DFT results

Formula	Space group	System	Theory	Remark	Result
clean MgO(100)	-	surface Mg atom (bonded to 5 O, and to Cl of the adsorbate; 0.1 Å above the adsorbate-free surface's top heavy atom; one of 4 alike) beside intact adsorbed TiCl4, adsorption density 0.71 nm⁻²	r2SCAN+rVV10	a bond of the surface opens	smallest bonded Mg–O distance 1.99 Å; maximum Mg–O bond length 2.31 Å; Mg–Cl bond length to the adsorbate 2.65 Å
SiCl3CH3 adsorbate on Ir(111)	-	-	rev-vdW-DF2	-	change in zero-point vibrational energy (ZPVE) upon adsorption 0 eV; net charge of the adsorbed species by Bader analysis 0.04 e; ΔΦ upon adsorption (1 adsorbate per 1.03 nm²) -0.58 eV; upper end of the adsorbate's harmonic vibrational spectrum 3038 1/cm
CNH2* → CNH* + H* on Ru/Si-terminated RuSi(110) with the CsCl structure	-	-	harmonic transition-state theory on rev-vdW-DF2	this method missed its lab check on barriers	log₁₀ of the forward rate constant kf (s⁻¹) at 200 °C 1.2; log₁₀ of the forward rate constant kf (s⁻¹) at 300 °C 3.3; log₁₀ of the forward rate constant kf (s⁻¹) at 400 °C 4.8; lg(k_rev/s⁻¹) at 300 °C, site-normalised, unit coverages 1.5
the gas-phase dissociative electron attachment e⁻ + SiMe(OH)2 → SiMe(OH)⁻ + OH	-	-	r2SCAN-D4//ωB97X-D3(BJ)	not checked against measurements	thermochemical threshold Eth(0 K) 3.87 eV
Ti(OiPr)4 adsorbed on fluorinated monoclinic HfO2(-111), with 18.3 F per nm²	-	adsorbed as the whole molecule, 0.57 per square nanometre	r2SCAN+rVV10	not checked against measurements; the surface is metastable, as it has a lower form; a bond of the surface opens	adsorption energy, defined as E(adsorbate/surface) − E(surface) − E(free adsorbate) -2.69 eV
gas-phase reaction Ru(tmm)(CO)2 + C6H5OH → RuH(OC6H5)(tmm)(CO)2	-	second reactant: a molecular model of a phenolic hydroxyl; surface modeled: an oxidised carbon mask, or a resist; tmm: trimethylenemethane	ωB97M-V//ωB97X-D3(BJ)	not checked against measurements	ΔH‡(298 K) relative to separated reactants on the triplet surface 237.2 kJ/mol
reaction Mo((CH3)3CN)2(N(CH3)2)2* → Mo(CH3C(CH2)(CH3)N)((CH3)3CN)(N(CH3)2)2* + H* on Mo(110) precovered with 9.1 O per nm²	-	lateral cell area: 1.75 nm²	harmonic transition-state theory on rev-vdW-DF2	this method missed its lab check on clean surfaces' barriers; may be too fast, as any rise to the separated fragments isn't counted	log10 of the reactive sticking coefficient at 300 °C, neglecting site blocking by the layer 0.0
w-aluminum nitride	-	Ru atom occupying an Al lattice site, net spin moment: 0 μB for charge +1, 1 μB for charge 0	r²SCAN	such values missed their lab check	reorganization energy in charge state +1, from the optimized geometry of charge state 0 0.72 eV; HR factor, q = +1, starting at the q = 0 geometry 11; effective harmonic phonon energy of the q = +1 potential energy curve in the +1/0 configuration coordinate diagram 56 meV; reorganization energy in charge state 0, from the optimized geometry of charge state +1 0.73 eV; HR factor, q = 0, starting at the q = +1 geometry 11; effective harmonic phonon energy of the q = 0 potential energy curve in the +1/0 configuration coordinate diagram 55 meV
the gas-phase dissociative ionization e⁻ + Ru(CO)3(py) → Ru(CO)2(py) + CO⁺ + 2 e⁻	-	py: pyridine	ωB97M-V//ωB97X-D3(BJ)	not checked against measurements	thermochemical threshold Eth(0 K) 15.76 eV
orthorhombic nickel monosilicide (NiSi)	Pnma	MnP prototype, b < a < c setting, [001] tensile loading, other stresses relaxed to zero	r²SCAN	-	dilatation at 14% applied strain in tension 3.6 %; dilatation at 15% applied strain in tension 3.9 %; dilatation at 15.3% applied strain in tension 4.0 %; dilatation at 15.6% applied strain in tension 4.0 %; dilatation at 16.2% applied strain in tension 4.2 %; dilatation at 17.5% applied strain in tension 4.0 %
fluorite calcium fluoride	-	As_i migration, path: the lowest for long-range travel within one plane, charge -1	PBEsol	not checked against measurements	activation barrier for hopping 0.15 eV
bare Si(100), with buckled dimers (p(2×2))	-	one impact of a neutral 12 eV He atom, incident along the normal, on a line that passes 1.79 Å from Si at the top and 0.84 Å from Si 1.4 Å below the top, slab at 0 K, depths below the host's highest atom, negative above it	r2SCAN molecular dynamics	one trajectory, not a mean	change in potential energy ΔU at t = 88.7 fs 1.89 eV
gaseous Se(SH)2⁺	-	doublet, cation of: bis(sulfanyl)selenium	ωB97X-D3(BJ)	-	charge on the Se atom from Hirshfeld population analysis (HPA) 0.41 e; stockholder (Hirshfeld) charge on each SH fragment 0.30 e; Hirshfeld spin on Se 0.55; Hirshfeld spin population on each sulfanyl ligand 0.23
4H-silicon carbide	-	vacancy-H pair (V_C–H_i), 4H polytype, charge 0, spin 1/2, on the quasi-cubic site of C, about Cs symmetry, nucleus: Si with 4 C at 1.88 to 1.90 Å, 3.14 Å from the atom with the most spin	DD-PBE0 on HSE06 geometries	-	spin density integrated over the atom's Voronoi cell 0.006 electrons
interstitial F at the Σ5 (310)[001] symmetric tilt grain boundary in CsCl-type RhAl	-	most stable site, one solute atom per 0.84 nm²	r²SCAN	-	shortest F–Al interatomic distance involving the solute 1.86 Å; Bader charge of the fluorine solute -1.07 e; Voronoi cell volume of the F solute 12.0 Å³
clean TiN(100)	-	reaction Ru(chd)(CO)3 → C9H7O3Ru* + H* (by C-H scission, on the surface's metal atoms; Ru(chd)(CO)3 = tricarbonyl(1,3-cyclohexadiene)ruthenium), 1.16 nm² supercell, gas pressure 10 Pa	transition-state theory on r2SCAN+rVV10	this method missed its lab check on sticking probabilities; a higher saddle may lie on the way	Arrhenius activation energy of the reaction from the adsorbed state at 250 °C 1.13 eV; log₁₀ of the Arrhenius prefactor for the surface reaction starting from the adsorbed state, in s⁻¹, at 250 °C 14.6; log10[k(250 °C)/s⁻¹] for the adsorbed precursor state reacting 3.7; log10 kr (reverse reaction, kr in s⁻¹) at 250 °C 4.6; log10 of the reactive uptake coefficient at 250 °C -1.7
organosilicate glass (SiCOH) with CH3/Si = 1 (Si22C22O33H66 model)	-	reaction Si-O + NH3 → Si-NH2 + H-O of one molecule with one Si-O bond, at a typical Si–O–Si linkage of 133°, breaking bond 1.63 Å, target Si bonded to 3 O and 1 C, leaving O to 2 Si	r2SCAN on r2SCAN+rVV10 geometries	barely checked against measurements; the glass is a bond-switching model; probably about 0.2 eV too low, to judge by coupled cluster on molecules	saddle-point energy (isolated molecule + pristine glass taken as zero) 1.76 eV; barrier height from the molecule's lowest-energy configuration adjacent to the bond 1.71 eV
gaseous ZrCl⁻	-	triplet, anion of: zirconium monochloride	ωB97X-D3(BJ)	-	E_ZPE 0.019 eV; vibrational constant ωe 301 1/cm
the reaction Al(CH3)2Cl* → Al(CH3)Cl* + CH3* on Co(0001)	-	-	harmonic transition-state theory on rev-vdW-DF2	this method missed its lab check on barriers; it probably has a faster way to split; only an estimate, as no saddle converged; a reactant or product has no intact minimum	lg(k_rev/s⁻¹) at 300 °C, site-normalised, unit coverages -1.7
O2_i molecule in a-In-Ga-Zn-O at an In:Ga:Zn atomic ratio of 3:1:1	-	site: beside a void, form at q = 0: triplet O2, metal bonds: none on either O, EC − EF = 0 eV, reference: O2(g)	r²SCAN	a learned potential made the glass; not checked against measurements, and a related check on crystals missed; without dispersion; one site in one model	energy of formation for charge state 0 0.44 eV; energy of formation for charge state -2 0.61 eV
Si0.5Ge0.5(100) 2×1 with a single H bonded to each dimer atom	-	etch step (*Ge)Ge(OH)3 + H2O(g) + H2O(g) → *GeH + Ge(OH)4(g) + H2O(g) (H2O breaking the last Ge-Ge back bond, with a second H2O as the proton's relay; once the site has reacted with 2 H2O), A = 1.22 nm² per surface cell	HSE06-D3(BJ)//r2SCAN+rVV10	not checked against measurements; one random arrangement of the alloy	co-adsorption energy of both molecules before reaction (negative if bound) -0.97 eV; ΔE (separated reactants → separated products) 0.39 eV; reaction energy from the separated reactants to the adsorbed products, before desorption -0.54 eV; total desorption energy of both volatile products 0.93 eV
hexagonal tantalum nitride (TaN)	P-6m2	WC prototype, tensile loading in the [0001] direction at a fixed negative pressure of magnitude 2 GPa, other stresses relaxed, stress and strain referenced to the hydrostatic state	PBEsol	not checked against measurements; in r2SCAN an instability sets in before the peak	theoretical tensile strength, taken at the first true-stress peak 115.4 GPa; engineering strain corresponding to the ideal tensile strength 32.5 %
bare Ru(0001) surface	-	reaction SiMe2(nOct)(NMe2) → C12H28NSi* + H* (by C-H scission; SiMe2(nOct)(NMe2) = (dimethylamino)dimethyl(octyl)silane), slab cell with a surface area of 1.57 nm²	r2SCAN+rVV10	crowded by its periodic images	QTAIM charge of the reacting Ru atom at the transition state 0.06 e; QTAIM charge of the reacting C atom at the transition state -0.96 e; QTAIM charge of the reacting H atom at the transition state -0.02 e
clean amorphous InGaZnO4 surface	-	C atom (bonded to 3 H and C; C-C 1.54 Å) of intact adsorbed GaEt3, adsorption density 0.86 nm⁻²	r2SCAN on r2SCAN+rVV10 geometries	one small patch, and a learned potential made the glass; partly dissociated, with a bond stretched by over 18%; at best metastable, as a reacted form is lower	Bader atomic charge q(C) in the electronic ground state -0.04 e; final-state Bader charge of C, including the core-hole charge -1.07 e; Bader electrons gained by the adsorbate upon core-hole creation (overestimates the charge transfer) 0.19
cubic cobalt disilicide (CoSi2)	Fm-3m	suspended (110)-oriented film, 0.75 nm in thickness,, 4-atomic-layer slab, ordered N adsorption on the top side at a coverage of 5 × 10¹⁴ atoms/cm², conduction along [1-10] at 300 K	PBEsol on rescaled r2SCAN geometries	not checked against measurements	ballistic-limit G/W 5.40 G₀/nm; ballistic conductance per unit cross-sectional area 0.557 ×10¹⁵ S/m²; ballistic conductance per unit area relative to bulk 0.693; CRTA conductivity divided by the bulk value at identical τ 0.443; fraction of the adsorbate-free film's ballistic conductance along the same lattice direction 0.739
gaseous Sc(vinyl)Cl2	-	name: dichloro(vinyl)scandium	ωB97M-V//ωB97X-D3(BJ)	-	√⟨r²⟩ of the orbital emptied upon vertical ionization 1.5 Å
non-crystalline In–Ga–Zn oxide with [In]:[Ga]:[Zn] = 1:2:1	-	O atom (bonded to 1 In and 2 Ga; 3.85 Å from the defect) at interstitial H (charge +1; as a hydroxyl; nearest metals Ga at 2.5 Å, In at 2.7 Å, Zn at 2.7 Å, In at 2.9 Å and Ga at 2.9 Å)	r²SCAN	such values missed their lab check; a learned potential made the glass	C_Q (e²qQ/h) of ¹⁷O 5.30 MHz; quadrupolar asymmetry parameter ηQ 0.28
isolated neutral Ba–Os diatomic system	-	lowest electronic state obtained, classical binary collision, repulsive part of the potential only, energy in the centre-of-mass frame	scalar-relativistic MP2	not checked against measurements; far from CCSD(T), as second order isn't enough	diffusion cross section at 100 eV 5.56 Å²
alpha-silicon nitride	P31c	Sc atom occupying a Si lattice site, Wyckoff position 6c, coordinated by 4 N at an average distance of 1.74 Å	r²SCAN	may be far off, from a poor partition	Bader charge of the Sc atom in charge state +1 1.97 e; Bader charge of the Sc atom in charge state -1 1.92 e
amorphous In-Ga-Zn oxide (In:Ga:Zn = 2:2:1)	-	O atom (bonded to 3 In and 1 Zn; 3.68 Å from the defect) at interstitial H (charge -1; as H on metal; nearest metals Ga at 1.7 Å, Zn at 1.7 Å, In at 3.0 Å, Ga at 3.0 Å and In at 3.2 Å)	HSE06 on r2SCAN geometries	such values missed their lab check; a learned potential made the glass; usually not the lowest form at this charge; includes a lasting rearrangement of the glass	C_Q (e²qQ/h) of ¹⁷O -2.09 MHz
reaction H3PO4 + Si(OH)3(OP(O)(OH)2) → P(O)(OH)2(OP(O)(OH)2) + Si(OH)4 in water	-	1 M undissociated species in pure water, implicit solvent only	DLPNO-CCSD(T)/CBS//B3LYP-D4 plus ωB97M-V/SMD solvation	checked against only a few measurements	reaction free energy at 25 °C 20.5 kJ/mol
gaseous MoF5Cl	-	name: chloropentafluoromolybdenum	CCSD(T)//ωB97X-D3(BJ)	not checked against measurements; a large triples correction	EA_vert 3.94 eV; adiabatic electron affinity 4.39 eV; E(neutral) − E(anion) at the anion's equilibrium geometry 4.67 eV